hybrid DFT (HSE06) run on W_Ga defect near the interface between amorphous Al₂O₃ and the amorphous InGa₃Zn₂O₈ beneath it, d_int = 0.6 Å (in a-InGa₃Zn₂O₈, from interface #1) (remark: one site in one model; one charge is only metastable; includes a wider rearrangement of the stack; an unsure charge correction) finished: defect level (+3/+2) above E_V of a-InGa₃Zn₂O₈ = 5.21 eV, defect level (+3/+1) above E_V of a-InGa₃Zn₂O₈ = 4.20 eV
TASK run on N_O defect near the interface between amorphous HfO₂ and the amorphous InGa₃Zn₂O₈ beneath it, mixed Hf/In coordination (2 Hf, 1 In), 0.1 Å inside a-InGa₃Zn₂O₈ from interface 1 (remark: one site in one model; a metastable level in HSE06; the glass itself may hold the carrier; includes a wider rearrangement of the stack; not converged with the cell's size; its depth differs with its charge; the same calculation in HSE06 missed its lab check) finished: defect level (+1/0) above E_V of a-InGa₃Zn₂O₈ = 2.61 eV